Computed values

Crystal; Space group; System; Theory; Remark; Result
CsC₂O₂; C2/m; +2.4% axial strain in the [010] direction; DFT (PBEsol); -; "wavenumber of the lowest-lying optical phonon at the Brillouin zone centre (negative if imaginary) 49.33 cm-1; ⟨ε∞⟩ 2.764; n_avg (long-wavelength limit, mean over directions) 1.663"
VFeF₆; Fm3̄m; fixed FeNbF₆ cell; DFT (PBEsol); doubtful: the cells may be in different spin or electronic states, so their differences needn't come from the stated change; wavenumber of the lowest-lying optical phonon at the Brillouin zone centre (negative if imaginary) -815.9 cm-1
Cd₄Mg₂TeSSe₄; C2/m; (001) in-plane biaxial strain of -0.75%; SevenNet-l3i5 (machine-learned potential); -; wavenumber of the lowest-lying optical phonon at the Brillouin zone centre (negative if imaginary) 37.19 cm-1
Li₇O₂Cl₃; I4/mmm; under 1.5 GPa; r2SCAN meta-GGA; -; "wavenumber of the lowest-lying optical phonon at the Brillouin zone centre (negative if imaginary) 112.6 cm-1; ⟨ε∞⟩ 2.936; n_avg (long-wavelength limit, mean over directions) 1.714; birefringence (ne − no) -0.003"
Al₄Se₃S₂; C2/m; -; r2SCAN meta-GGA; -; wavenumber of the lowest-lying optical phonon at the Brillouin zone centre (negative if imaginary) 99.29 cm-1
GaAlN2; Pmmn; -; r2SCAN meta-GGA; -; "wavenumber of the lowest-lying optical phonon at the Brillouin zone centre (negative if imaginary) 169.4 cm-1; lattice thermal conductivity at room temperature, averaged over x, y and z 19.01 W m-1 K-1; average κL at room temperature (isotopically pure) 19.13 W m-1 K-1"
Cu₂AgHf₃; P4/mmm; -; SevenNet-l3i5 (machine-learned potential); -; wavenumber of the lowest-lying optical phonon at the Brillouin zone centre (negative if imaginary) 54.73 cm-1
AlSc₂F₉; P3̄m1; -; DFT (PBEsol); -; "wavenumber of the lowest-lying optical phonon at the Brillouin zone centre (negative if imaginary) 68.27 cm-1; ⟨ε∞⟩ 2.158; n_avg (long-wavelength limit, mean over directions) 1.469; birefringence (ne − no) 0.001"